{"compound": "FeNi2Ge3", "space_group": "Pnma", "method": "DFT-PBEsol", "largest site-resolved magnetic moment [Bohr magnetons]": 0.68, "μ_0M_s [T]": 0.00, "magnitude of the spin polarization at the Fermi level [%]": 0.00, "energy change from FM to the most stable non-FM ordering [meV per magnetic atom]": -8}
{"compound": "CaCu3SnTc3O12", "space_group": "Pmmn", "method": "r2SCAN+U", "remark": "the magnetic order is undecided", "largest site-resolved magnetic moment [Bohr magnetons]": 1.55, "μ_0M_s [T]": 0.03, "energy change from FM to the most stable non-FM ordering [meV per magnetic atom]": -171}